Task: estimate the r2SCAN+U result for cubic BaSrBiFeO$_{6}$ in No. 216.
Answer: occupation n_5p per Ba atom 5.9, centroid of the occupied Ba 5p PDOS (E$_{VBM}$ = 0) -10.92 eV, occupation n_6s per Bi atom 0.9, centroid of the occupied Bi 6s PDOS (E$_{VBM}$ = 0) -9.65 eV, occupation n_6p per Bi atom 1.1 and centroid of the occupied Bi 6p PDOS (E$_{VBM}$ = 0) -4.81 eV

Task: estimate the r2SCAN+rVV10 result for CsRb2IrCl6 in Pmmn.
Answer: occupation n_5p per Cs atom 6.0, centroid of the occupied Cs 5p PDOS (E$_{VBM}$ = 0) -7.99 eV, occupation n_4p per Rb atom 6.0, centroid of the occupied Rb 4p PDOS (E$_{VBM}$ = 0) -10.16 eV, occupation n_5d per Ir atom 7.4 and centroid of the occupied Ir 5d PDOS (E$_{VBM}$ = 0) -2.07 eV

Q: What does r2SCAN+rVV10 give for monoclinic C$_{4}$H$_{8}$CdO$_{6}$ in No. 14?
A: The occupation n_2p per O atom is 4.9 and the centroid of the occupied O 2p PDOS (E$_{VBM}$ = 0) is -3.13 eV.

Task: estimate the r2SCAN+rVV10 result for La5S6 in C2/m.
Answer: occupation n_5d per La atom 1.9, occupation n_4f per La atom 0.2, occupied La 4f band center relative to the Fermi level -2.98 eV, occupation n_3p per S atom 4.6 and occupied S 3p band center relative to the Fermi level -4.09 eV